When p-type transport in Na3O3SV in R3c, rhombohedral is calculated with HSE06 + SOC (remark: The holes are so heavy that they may hop rather than move in bands, which the calculation assumes), the Seebeck coefficient (1e+18 cm⁻³ doping, 900 K) is 851 μV/K, the Seebeck coefficient (1e+19 cm⁻³ doping, 900 K) is 652 μV/K, the Seebeck coefficient (1e+20 cm⁻³ doping, 900 K) is 454 μV/K and the Seebeck coefficient (1e+21 cm⁻³ doping, 900 K) is 254 μV/K.
When tetragonal spinel lithium zinc niobate is calculated with r²SCAN, the high-frequency dielectric constant ε∞ is 4.22, the lattice contribution to the static dielectric constant is 12.0, the optical refractive index is 2.05, the linear birefringence is 0.045, the reflectivity below the band gap is 0.119 and the electronic dipole polarizability is 9.52 Å³ per formula unit.
When O4SnTi in Cm, monoclinic (at 300 K) is calculated with r²SCAN, the cutoff frequency for 50% of the phonon heat transport is 76 cm⁻¹ and the cutoff frequency for 90% of the phonon heat transport is 197 cm⁻¹.
We ran r2SCAN+U on Cu2Mn3NiO8 in R-3m, rhombohedral (at 600 K) and found that its cubic force at classical thermal amplitudes (% of harmonic) is 24, its 4ph percentage of the scattering rate of heat-carrying modes is 9 and its off-diagonal contribution to lattice thermal conductivity in percent is 23.
We ran r²SCAN on CuS7SiY3 in P63, hexagonal and found that its largest linear electro-optic coefficient is 1.46 pm/V, its maximum electro-optic figure of merit n³r is 24.9 pm/V and its largest n³r divided by the dielectric constant along the field is 1.47 pm/V.
When Ag4BaTe3 in P4/mmm, tetragonal is calculated with r2SCAN+rVV10, the phonon free energy at 50 K is 11 meV atom⁻¹, the phonon free energy at 100 K is 0.0 meV atom⁻¹, the phonon free energy at 200 K is -38 meV atom⁻¹, the phonon free energy at 298 K is -89 meV atom⁻¹, the phonon free energy at 600 K is -288 meV atom⁻¹ and the phonon free energy at 1000 K is -612 meV atom⁻¹.
When BaSr2F6 in I4/mmm (at 300 K) is calculated with r²SCAN, the cutoff frequency for 50% of the phonon heat transport is 57 cm⁻¹ and the cutoff frequency for 90% of the phonon heat transport is 202 cm⁻¹.
We ran r2SCAN + SOC on holes in Zn2InPN4 in Pmn21 and found that its Seebeck coefficient (1e+18 cm⁻³ doping, 900 K) is 731 μV/K, its Seebeck coefficient (1e+19 cm⁻³ doping, 900 K) is 533 μV/K, its Seebeck coefficient (1e+20 cm⁻³ doping, 900 K) is 335 μV/K and its Seebeck coefficient (1e+21 cm⁻³ doping, 900 K) is 148 μV/K.
We ran r2SCAN + SOC on electron transport in CuKS3Zr in Cmcm, orthorhombic (remark: The undoped crystal's own electrons and holes change the coefficient by 10 μV/K or more up to 10¹⁹ per cm³ at 900 K, and the second set's often at heavier doping and lower temperature too. Those values hang on the gap, and on giving electrons and holes the same relaxation time. r2SCAN usually makes a gap too narrow. HSE06 gives these bands a gap of 1.49 eV) and found that its maximum PF/τ at 300 K is 22 ×10¹⁰ W/(m K² s), its maximum PF/τ at 600 K is 41 ×10¹⁰ W/(m K² s) and its maximum PF/τ at 900 K is 52 ×10¹⁰ W/(m K² s).
We ran r²SCAN on In3Rh in P42/mnm, tetragonal and found that its average self-force constant of Rh is 163 N/m and its average self-force constant of In is 93 N/m.
We ran r2SCAN+rVV10 on PtSSe in C2/m, monoclinic (at 600 K) and found that its cubic force at classical thermal amplitudes (% of harmonic) is 19, its 4ph percentage of the scattering rate of heat-carrying modes is 11 and its off-diagonal contribution to lattice thermal conductivity in percent is 0.00.
We ran r²SCAN on Ba3O6RhY in R-3c, rhombohedral (at 300 K) and found that its cutoff frequency for 50% of the phonon heat transport is 60 cm⁻¹ and its cutoff frequency for 90% of the phonon heat transport is 185 cm⁻¹.
We ran r2SCAN+U on MnGa2WO8 in Cmmm and found that its single-axis rms displacement u_rms (Mn, 298 K) is 0.056 angstrom, its single-axis rms displacement u_rms (Ga, 298 K) is 0.072 angstrom, its single-axis rms displacement u_rms (W, 298 K) is 0.061 angstrom and its single-axis rms displacement u_rms (O, 298 K) is 0.070 angstrom.
When Mg2O8Te3 in C2/c, monoclinic is calculated with r²SCAN, the static dielectric constant ε0 is 14.9.
When Ca4OP2 in I4/mmm, tetragonal is calculated with r²SCAN, the enthalpy of formation is -1.91 eV/atom.
When p-type transport in K3O10S2V in P21, monoclinic is calculated with r2SCAN + SOC (remark: The holes are so heavy that they may hop rather than move in bands, which the calculation assumes), the maximum PF/τ at 300 K is 0.34 ×10¹⁰ W/(m K² s), the maximum PF/τ at 600 K is 0.41 ×10¹⁰ W/(m K² s) and the maximum PF/τ at 900 K is 0.52 ×10¹⁰ W/(m K² s).